{"compound": "YScN₂", "space_group": "#166", "method": "r2SCAN meta-GGA", "density [g/cm³]": 5.17, "energy above competing phases [meV/atom]": 59, "cohesive energy [eV/atom]": 6.44}
{"compound": "chalcopyrite ZnSiAs₂", "experiment": "density 4.69 g/cm³ (298 K, pycnometry)", "method": "r2SCAN+rVV10", "density [g/cm³]": 4.76, "energy above competing phases [meV/atom]": -112, "cohesive energy [eV/atom]": 3.42}
{"compound": "Zr₂InC MAX phase", "space_group": "#194", "experiment": "density 7.1 g/cm³", "method": "GGA-PBEsol", "density [g/cm³]": 7.17, "energy above competing phases [meV/atom]": -43, "states at Fermi level [per eV per atom]": 0.27}
{"compound": "MgSi₂B₂", "space_group": "#164", "method": "r2SCAN+rVV10", "density [g/cm³]": 2.78, "energy above competing phases [meV/atom]": 453, "cohesive energy [eV/atom]": 4.47, "states at Fermi level [per eV per atom]": 0.27}
{"compound": "double perovskite Ca₃WO₆", "method": "r2SCAN+U", "density [g/cm³]": 5.17, "energy above competing phases [meV/atom]": 8}
{"compound": "SrSbO₃", "space_group": "#14", "method": "r2SCAN meta-GGA", "density [g/cm³]": 5.97, "energy above competing phases [meV/atom]": 128, "cohesive energy [eV/atom]": 4.77}
{"compound": "Zn4GeSiS4", "space_group": "R3m", "method": "r2SCAN meta-GGA", "density [g/cm³]": 4.05, "energy above competing phases [meV/atom]": 79, "cohesive energy [eV/atom]": 3.33}
{"compound": "Ca₄SbBr₅", "space_group": "#141", "method": "r2SCAN+rVV10", "density [g/cm³]": 3.50, "energy above competing phases [meV/atom]": 31, "cohesive energy [eV/atom]": 3.92}
{"compound": "KLuO₂", "space_group": "#166", "method": "r2SCAN meta-GGA", "density [g/cm³]": 6.72, "energy above competing phases [meV/atom]": -166, "cohesive energy [eV/atom]": 5.73}
{"compound": "Ti₂CuC", "space_group": "#194", "method": "r2SCAN meta-GGA", "density [g/cm³]": 5.51, "energy above competing phases [meV/atom]": 150, "cohesive energy [eV/atom]": 5.68, "states at Fermi level [per eV per atom]": 0.84}
{"compound": "Cd₂SiTe₄", "space_group": "#7", "method": "r2SCAN+rVV10", "density [g/cm³]": 5.59, "energy above competing phases [meV/atom]": 0, "cohesive energy [eV/atom]": 2.83}
{"compound": "tetragonal YC₂", "experiment": "density 4.53 g/cm³ (tetragonal, theoretical)", "method": "rev-vdW-DF2", "density [g/cm³]": 4.55, "energy above competing phases [meV/atom]": 44, "states at Fermi level [per eV per atom]": 0.26}
{"compound": "Nb3Cu", "space_group": "Pm-3n", "method": "r2SCAN meta-GGA", "density [g/cm³]": 8.55, "energy above competing phases [meV/atom]": 75, "cohesive energy [eV/atom]": 5.73, "states at Fermi level [per eV per atom]": 1.29}
{"compound": "InGaSe3", "space_group": "P61", "method": "r2SCAN+rVV10", "density [g/cm³]": 5.27, "energy above competing phases [meV/atom]": -10, "cohesive energy [eV/atom]": 3.45}
{"compound": "MgNb2Si2", "space_group": "P4/mbm", "method": "r2SCAN meta-GGA", "density [g/cm³]": 5.52, "energy above competing phases [meV/atom]": 76, "cohesive energy [eV/atom]": 5.25, "states at Fermi level [per eV per atom]": 0.59}
{"compound": "Hf3Ti5N10", "space_group": "C2/m", "method": "r2SCAN meta-GGA", "density [g/cm³]": 8.05, "energy above competing phases [meV/atom]": 25, "cohesive energy [eV/atom]": 6.83, "states at Fermi level [per eV per atom]": 0.23}
{"compound": "MnCoRuSb", "space_group": "#216", "method": "r2SCAN meta-GGA", "density [g/cm³]": 9.79, "energy above competing phases [meV/atom]": 43, "cohesive energy [eV/atom]": 4.38, "states at Fermi level [per eV per atom]": 0.32}
{"compound": "DyAlB₄", "space_group": "#65", "method": "r2SCAN meta-GGA", "density [g/cm³]": 6.35, "energy above competing phases [meV/atom]": 11, "states at Fermi level [per eV per atom]": 0.11}
{"compound": "GaIrSe₃", "space_group": "#62", "method": "r2SCAN+rVV10", "density [g/cm³]": 6.92, "cohesive energy [eV/atom]": 4.26}
{"compound": "YGeSi", "space_group": "#63", "method": "r2SCAN meta-GGA", "density [g/cm³]": 5.02, "energy above competing phases [meV/atom]": 68, "cohesive energy [eV/atom]": 4.83, "states at Fermi level [per eV per atom]": 0.41}
{"compound": "Ti₄VCN₄", "space_group": "#139", "method": "r2SCAN meta-GGA", "density [g/cm³]": 5.47, "cohesive energy [eV/atom]": 6.67, "states at Fermi level [per eV per atom]": 0.342}
{"compound": "NaMo₂O₆", "space_group": "#85", "method": "r2SCAN+U", "density [g/cm³]": 4.64, "energy above competing phases [meV/atom]": 58, "states at Fermi level [per eV per atom]": 0.12}
{"compound": "HfWC₂", "space_group": "#166", "method": "r2SCAN meta-GGA", "density [g/cm³]": 14.25, "energy above competing phases [meV/atom]": 126, "cohesive energy [eV/atom]": 7.92, "states at Fermi level [per eV per atom]": 0.26}
{"compound": "SrCuPF", "space_group": "#123", "method": "r2SCAN+rVV10", "density [g/cm³]": 5.04, "energy above competing phases [meV/atom]": 1, "cohesive energy [eV/atom]": 4.66, "states at Fermi level [per eV per atom]": 0.26}